First-principles data

[r²SCAN] Zn4Ni3Mg [No. 123]: colour parameter L* = 73, a* coordinate in CIELAB color space = 5, CIE b* = 0.00, metric chroma C*_ab = 5
[r²SCAN] GaZr5Si3 [No. 193]: colour parameter L* = 76, a* coordinate in CIELAB color space = -2, CIE b* = 4, metric chroma C*_ab = 4